With r2SCAN, we obtain for Tl2PtU3O12 in #166 an E_f of -2.4 eV per atom.
Calculations on C14H13O5P in P-1 with r²SCAN+rVV10 yield an E_f of -0.4 eV per atom.
With r2SCAN, we obtain for Mg4Au3As in #166 an E_f of -0.5 eV per atom.
With r2SCAN, we obtain for Zr2PdAu in #123 an E_f of -0.5 eV per atom.
With r²SCAN+rVV10, we obtain for CaMgIn2Cl6 in R-3 an E_f of -1.9 eV per atom.
With r2SCAN, we obtain for PtCd4 in #229 an E_f of -0.3 eV per atom.
Calculations on SrLaZnRuO6 in Pc with r2SCAN yield an E_f of -2.4 eV per atom.
Calculations on Y6ScIn3 in P21/m with r2SCAN yield an E_f of -0.4 eV per atom.
Calculations on Cd3TeSe2 in #43 with r²SCAN+rVV10 yield an E_f of -0.6 eV per atom.
With r2SCAN, we obtain for Nb5Au2 in #139 an E_f of -0.1 eV per atom.
With r2SCAN, we obtain for ScHfAu in P4mm an E_f of -0.5 eV per atom.
With r²SCAN+U, we obtain for Sr3Fe2VO9 in P-3m1 an E_f of -2.5 eV per atom.
Calculations on Cd3ZnTe4 in #215 with r²SCAN+rVV10 yield an E_f of -0.5 eV per atom.
Calculations on ScZr2Zn2 in #63 with r2SCAN yield an E_f of -0.3 eV per atom.
Calculations on YNiZn in #51 with r2SCAN yield an E_f of -0.4 eV per atom.
Calculations on Rb2PbHfTe4 in P2/m with r²SCAN+rVV10 yield an E_f of -1.0 eV per atom.
Calculations on RbYMgTe3 in #11 with r²SCAN+rVV10 yield an E_f of -1.4 eV per atom.
With r2SCAN, we obtain for MnNp3S6 in #36 an E_f of -1.9 eV per atom.
Calculations on Heusler Pd2ZrSn with r2SCAN yield an E_f of -0.8 eV per atom.
Calculations on YCuSb2 in P4/nmm with r2SCAN yield an E_f of -0.7 eV per atom.
With r²SCAN+rVV10, we obtain for Cs2Pu2HfSe6 in C2/m an E_f of -1.8 eV per atom.
With r2SCAN, we obtain for Hf3Fe2Ag in #123 an E_f of -0.1 eV per atom.
Calculations on Tl3In3VBr8 in #166 with r²SCAN+U+rVV10 yield an E_f of -0.8 eV per atom.
With r2SCAN, we obtain for V4GaAl in Cmmm an E_f of -0.2 eV per atom.
With r²SCAN+rVV10, we obtain for SrGa4Te7 in #31 an E_f of -0.6 eV per atom.
With r2SCAN, we obtain for BaPt2S4 in #11 an E_f of -1.0 eV per atom.
Calculations on Mo2NiRu in #123 with r2SCAN yield an E_f of 0.0 eV per atom.
With r²SCAN+rVV10, we obtain for RbAgThTe3 in #63 an E_f of -1.2 eV per atom.
With r²SCAN+U, we obtain for Co2Pt2O7 in Fd-3m an E_f of -0.9 eV per atom.
With r2SCAN, we obtain for Au2SnSb in #123 an E_f of -0.1 eV per atom.
Calculations on HfMnSi in #139 with r2SCAN yield an E_f of -0.7 eV per atom.
With r²SCAN+rVV10, we obtain for C12H13N3 in #2 an E_f of 0.0 eV per atom.